First-principles data

Compound & Case & Theory & Remark & E_vac at the face with positive polarisation charge referenced to E_vac at the face with negative polarisation charge [eV] & IP − IP_bare (each from the bulk valence band edge and averaged over both faces) [eV] \\
\hline
a free-standing (111) film of 8 cation layers cut from polar orthorhombic (Pca21) HfO2 & polar axis c, with 4 × (O replaced by 2 F) on each face per 45 Å² cell & r²SCAN+rVV10 & not checked against measurements & -1.93 & 1.39 \\